DFT results

cubic TiRuRhIn in F-43m / SevenNet-0 (machine-learned potential) (remark: without LO-TO splitting) / maximum zone-center phonon frequency (no LO-TO splitting): 178 1/cm
AuAg4, (10-11) film, about 10 Å thick ({733} on the underlying cubic axes), with Cu for the outermost Ag / HSE06 / theoretical VBM–CBM gap: 0.00 eV
hexagonal Zr3Ti3CoSe2 in P-62m / LAK (remark: doubtful: it includes the strain energy of another functional's geometry) / E_f: -0.64 eV atom⁻¹
HfPd8Al2 in Immm / r2SCAN+SOC (remark: doubtful: it includes the strain energy of another functional's geometry) / E_f: -0.74 eV atom⁻¹
monoclinic CrPd2Au6 in C2/m, (010) facet, 6.0 Å slab / r2SCAN (remark: not the ground state) / mean nearest-neighbour distance: 2.774 Å / slab thickness d between the centres of the outermost atoms: 4.074 Å / closest atom–atom distance: 2.665 Å
tetragonal ordered BeSe0.25Te0.75 in P-4m2, Bi substitutional on Te (site 1 of 2), on 1 of 24 sublattice sites / r2SCAN+rVV10 (remark: doubtful: it includes the strain energy of another functional's geometry) / substitution energy E_sub: 2.70 eV
Ca2ScO3 in Immm, (001) surface, 9.9 Å film / r2SCAN / mean density of states in a window of roughly ±0.2 eV centred on EF: 0.276 states/eV per atom
LaBiO4 in C2/c, (001) surface, 10.3 Å film / SCAN+rVV10 (remark: doubtful: it includes the strain energy of another functional's geometry) / surface energy σ: 1.18 J m⁻²